Simulation summary

hexagonal La2O3 [P-3m1], N-vacancy pair (N_O–V_La), C1-symmetric defect at the 4-fold O site, q = +1; PBEsol at r2SCAN's lattice; mean separation of the defect's nitrogen atom from 2 neighbouring oxygen atoms 1.367 Å
oxygen-vacancy–nitrogen complex near the interface of amorphous-SiO2-capped monolayer MoS2, 1.8 Å into the a-SiO2 from interface 1; r2SCAN+rVV10 (remark: one site in one model; shallow levels aren't counted); stable defect charge at EF = EV of 1L-MoS2 0.00 e; energetically most favourable defect charge with the Fermi level at the CB edge of a single MoS2 layer -1 e
bare C54-TiSi2(001), surface Ti atom (bonded to 8 Si, and to Cl of the adsorbate; 0.1 Å above the adsorbate-free surface's top heavy atom; one of 2 alike) beside intact adsorbed MoOCl4, coverage 0.64 per nm²; r2SCAN on r2SCAN+rVV10 geometries (remark: the thin slab distorts; the surface is metastable, as it has a lower form; partly dissociated, with a bond stretched by over 18%; at best metastable, as a reacted form is lower); Bader charge on Ti in the ground state 1.32 e; ground-state μ_spin(Ti) 0.01 Bohr magnetons
reaction CH3OH* → CH3* + OH* on Ru(0001) precovered with 1.3 hfac per nm², 1.59 nm² cell, hfac: hexafluoroacetylacetonate; rev-vdW-DF2 (remark: not checked against measurements); ΔE of reaction with adsorbates at infinite separation -0.72 eV
a-SiOCN containing 11 at.% H (Si40O40N18C10H14 cell), reaction Si-C + H2S → Si-SH + H-C of one molecule with one Si-C bond, mean of representative bonds, n = 3; PBE0-D3(BJ) on r2SCAN+rVV10 geometries (remark: barely checked against measurements; the glass is a bond-switching model; probably about 0.2 eV too low, to judge by coupled cluster on molecules; many such bonds gave no path); saddle-point energy (isolated molecule + pristine glass taken as zero) 2.40 eV; E_act with respect to the molecule's most favorable state next to the bond 2.66 eV
wurtzite GaN [P6_3mc], Fe-vacancy pair (Fe_Ga–V_N), spin state with total moment 5 μB for defect charge +3 and 4 μB for defect charge +2, metastable form of the defect at charge +2; HSE06 + one-dimensional multiphonon theory (remark: other routes probably dominate; the repulsion is overstated; such values missed their lab check badly, and real capture can be far faster); σp (direct multiphonon, 300 K, q = +2) 7.7e-23 cm²; σp (direct multiphonon, 450 K, q = +2) 8.8e-22 cm²; Cp (300 K, direct multiphonon capture, defect charge q = +2 before capture) 7.7e-16 cm³/s; thermal activation energy of σp near 300 K, hole capture by the defect in charge state +2 0.18 eV
a-In–Ga–Zn–O with cation ratio In:Ga:Zn = 4:1:1, Ga atom (neighbours O at 1.82, 1.86 and 1.86 Å; H at 1.65 Å; nearest metal In at 3.14 Å; 1.65 Å from the defect) at an O vacancy holding one H (charge +1; as H on metal; the missing O was bonded to 2 In, 1 Ga and 1 Zn; nearest metals Ga at 1.9 Å, In at 2.3 Å, Zn at 2.5 Å, In at 2.7 Å and In at 3.9 Å); LAK ΔSCF on r2SCAN geometries (remark: not checked against measurements; a learned potential made the glass; without the cell's charged background, about 0.2 eV higher per unit of positive charge); ΔEB(Ga 2p) with respect to the pristine-film Ga average 0.26 eV
amorphous Al2O3 with 7.2 F per nm², etch step *AlF + *O + HF(g) + H2O(g) → *AlF-F + *O-H + H2O(g) (HF splitting its H-F bond over AlF and O, with H2O as the proton's relay), at a site with one Al that starts bonded to F at 1.78, O at 1.80, O at 1.88, O at 1.88 and O at 1.88 Å, 1.11 nm² cell; rev-vdW-DF2//r2SCAN+rVV10 (remark: not checked against measurements; a barrierless path may exist; a higher saddle may lie on the way; a lower path may exist; a surface atom is also pulled from its site; one patch of a glass that a learned potential made; one site of one small amorphous model; the saddle covers only a later part of the step; the surface is metastable, as it has a lower form); activation energy Ea referenced to the path's starting point 0.26 eV; saddle-point energy relative to the separated-reactant asymptote -2.24 eV; overall activation energy (maximum energy rise from any state to any later state, desorption included) 1.15 eV
bare AlN(10-10), F atom (bonded to C; F-C 1.36 Å; one of 3 alike) of intact adsorbed hexafluorobutadiene, coverage 1.08 per nm²; r2SCAN+rVV10 (remark: at best metastable, as a reacted form is lower); Δz above the uppermost heavy atom of the adsorbate-free surface 2.0 Å
hexagonal BN, C-C pair (C_B–C_N), at the measured lattice, charge +1, spin 1/2, about C2v symmetry, nucleus: N with 1 C at 1.36 Å and 2 B at 1.48 to 1.51 Å, 2.41 Å from the atom with the most spin, mean of 2 alike; PBEsol on HSE06 geometries; ¹⁴N isotropic hyperfine coupling constant 1.09 MHz; ¹⁴N anisotropic hyperfine constant b (A∥ = a + 2b) 3.19 MHz; CQ(¹⁴N) 1.58 MHz; spin density integrated over the atom's Voronoi cell 0.060 electrons
amorphous SiO2 (densified) containing one interstitial Co atom, defect charge +1, ensemble average over cells; PBEsol on r2SCAN geometries (remark: not checked against measurements; the glass is a bond-switching model); barrier for 10 Å migration out of its deepest site 0.68 eV
hydroxylated monoclinic HfO2(-111), with 2.3 terminal OH and 2.3 bridging OH per nm², C atom (in C4H10Ga; bonded to 3 H and C; 1.4 Å above the adsorbate-free surface's top heavy atom) of the adsorbed product of the step O-H* + GaEt3 → O-GaEt2* + C2H6, coverage 0.76 per nm²; r2SCAN ΔSCF on r2SCAN+rVV10 geometries (remark: not checked against measurements; the product may have lower forms); C 1s core-level shift (CLS) referenced to the C atom with 3 H and one C as neighbors in an isolated GaEt3 molecule -0.55 eV; initial-state part of the C 1s shift (relative to C bonded to 3 H and C in gaseous GaEt3) 0.65 eV; screening part of the C 1s XPS binding-energy shift relative to C bonded to 3 H and one C in gas-phase TEGa -1.20 eV